Simulation summary

crystal	space group	system	theory	remark	formation energy per atom [eV atom⁻¹]	experimental value
HfPtSi2	Pmn21	-	MACE-MPA-0 (machine-learned potential)	-	-0.60	-
ScInAlGaN4	P2/m	-	SevenNet-0 (machine-learned potential)	-	-0.68	-
SiGe	R-3m, #166	-	GGA-PBE	doubtful: it includes the strain energy of another functional's geometry	0.03	-
SnSO4 (stannous sulfate)	Pnma, #62	-	SevenNet-0 (machine-learned potential)	doubtful: it includes the strain energy of another functional's geometry	-1.40	formation enthalpy -887 kJ/mol (298.15 K)
Mg5ZnO6	Cmmm	-	GGA-PBEsol	-	-2.59	-
MgPbO2	P4mm, #99	2D form, layer count 1	LDA	doubtful: it includes the strain energy of another functional's geometry	-1.90	-
TaNbN2	Pc, #7	-	GGA-PBE	-	-1.11	-
Cd3Zn2S5	Cm, #8	-	PET-OMat-S (machine-learned potential)	-	-0.70	-
CdO (cadmium oxide)	F-43m, #216	-	GGA-PBE	-	-0.99	CdO (monteponite, Fm-3m): formation enthalpy -258.2 kJ/mol
CdHgSTe	P3m1, #156	-	PET-MAD-S 1.6 (machine-learned potential)	-	-0.39	-
Ca2Pb3Sn2Sb	P-4m2, #115	-	PET-OMat-S (machine-learned potential)	-	-0.35	-
ZrAlN2	P-3m1	-	BLYP	doubtful: it includes the strain energy of another functional's geometry	-1.14	-
BaSrTi2O6 (BST50)	I4mm, #107	-	SevenNet-0 (machine-learned potential)	-	-3.15	-
WNi4	I4/m	-	GGA-PBE	doubtful: it includes the strain energy of another functional's geometry	-0.10	-
Sn2Si3CGe4	Imm2	-	AM05	doubtful: it includes the strain energy of another functional's geometry	0.29	-
CdGeSn4S3Se3	P2/m, #10	-	PET-OMat-S (machine-learned potential)	-	-0.38	-
In4AsN3	P-43m	-	PET-MAD-S 1.6 (machine-learned potential)	-	-0.01	-
Sc2Nb2BC	Cm, #8	-	LDA	doubtful: it includes the strain energy of another functional's geometry	-0.35	-
CsRbCd2Br6	Fm-3m, #225	-	GGA-PBEsol	-	-1.36	-
InAl4P2As3	R3m, #160	-	PET-MAD-S 1.6 (machine-learned potential)	-	-0.58	-
In2BrI	Amm2, #38	-	rVV10	doubtful: it includes the strain energy of another functional's geometry	-0.85	-
BN	P-6m2	-	GGA-PBE	doubtful: it includes the strain energy of another functional's geometry	-1.24	BN (hexagonal, P63/mmc): formation enthalpy -254.4 kJ/mol, or -1.318 eV/atom (298 K)
AlGa3P2As2	Pm, #6	-	GGA-PBEsol	-	-0.40	-
Janus SnSSe	P3m1, #156	2D form, layer count 1	PET-MAD-S 1.6 (machine-learned potential)	doubtful: it includes the strain energy of another functional's geometry	-0.43	-
PrTiO3	R-3c, #167	-	MACE-MPA-0 (machine-learned potential)	-	-3.29	-
Sb4Ga2Se6Te3	Cm, #8	-	MACE-MPA-0 (machine-learned potential)	doubtful: it includes the strain energy of another functional's geometry	-0.26	-
Pt2InAs	Pmn2_1, #31	-	GGA-PBE	doubtful: it includes the strain energy of another functional's geometry	-0.32	-
InGaAl4P4As2	C2	-	SCAN	doubtful: it includes the strain energy of another functional's geometry	-0.59	-
thortveitite (Sc2Si2O7)	C2/m	-	RPBE	doubtful: it includes the strain energy of another functional's geometry	-2.92	-
LuTlAsCl	R3m	sheet, 1 layer	LDA	doubtful: it includes the strain energy of another functional's geometry	-1.17	-
BaSrTiSnO6	I-4	-	MACE-MPA-0+D3(BJ) (machine-learned potential)	-	-2.91	-
YAgPb	P-62m, #189	-	LDA	doubtful: it includes the strain energy of another functional's geometry	-0.47	-